HCO on C₂H₅-precovered Ru(0001) (5.9 C₂H₅/nm²), in-plane cell area 1.02 nm² | rev-vdW-DF2 (remark: the layer rearranges into a higher form than its reference, and a lower one may exist; an adsorbed state may be short-lived) | net charge of the adsorbed species by Bader analysis: -0.64 e | work-function difference between the surface with and without the adsorbate: 0.22 eV | ω_max of the adsorbate (harmonic): 2855 cm^-1
the reaction HCOOH* → CHOH* + O* on Rh(111) precovered with 1.3 (Cp) per nm², 1.57 nm² cell | harmonic transition-state theory on optB88-vdW//rev-vdW-DF2 (remark: the same calculation in rev-vdW-DF2 missed its lab check on clean surfaces' barriers) | log10 of the forward rate coefficient in s⁻¹ at 200 °C: 2.2 | log10 of the forward rate coefficient in s⁻¹ at 300 °C: 3.9 | log10 of the forward rate coefficient in s⁻¹ at 400 °C: 5.1 | common logarithm of the rate constant of the back reaction in s⁻¹ per site, at 300 °C and unit coverages: 5.9
Ru(EtCp) adsorbed on Al/Ru-terminated RuAl(110) | rev-vdW-DF2 | net charge of the adsorbed species by Bader analysis: -0.37 e | adsorption-induced work function shift Δφ for a surface area of 1.01 nm² per adsorbate: -0.90 eV | ω_max of the adsorbate (harmonic): 3154 cm^-1
interface-adjacent O interstitial in the Al₂SiO₅/GaN(0001) heterostructure, 4.6 Å into the amorphous Al2SiO5 from interface 2, the N face, (000-1), of GaN against Al2SiO5, bonded to 2 Al + 1 O at charge 0, bonded to 2 Al at charge -2, Fermi level at the VBM of GaN, against O2 molecules | DFT-r2SCAN (remark: one site in one model; includes a wider rearrangement of the stack; the defect moves or rebonds away from this site; its depth differs with its charge; not checked against measurements) | formation energy of the defect with charge q = -2: 2.01 eV